Simulation summary

r2SCAN meta-GGA predicts that one impact of a neutral 50 eV Ar atom on fluorinated monoclinic HfO2(-111) surface with 18.3 F atoms per nm² (incident along the normal, on a line that passes 1.14 Å from F 1.0 Å above the top and 1.30 Å from Hf 0.5 Å below the top, slab at 0 K) (remark: not checked against measurements; one trajectory, not a mean) has a lasting energy change (of the relaxed slab holding the Ar and whatever left it, at rest, over the untouched slab and the free projectile) of 7.52 eV.
RPBE on r2SCAN geometries predicts that one impact of a neutral 25 eV Ar atom on (2×1)-reconstructed silicon (100) surface with one fluorine atom bonded to each dimer atom (incident along the normal, on a line that passes 1.31 Å from Si 2.5 Å below the top and 0.63 Å from Si 3.9 Å below the top, slab at 0 K) (remark: not checked against measurements; one trajectory, not a mean) has a lasting energy change (of the relaxed slab holding the Ar and whatever left it, at rest, over the untouched slab and the free projectile) of 5.12 eV.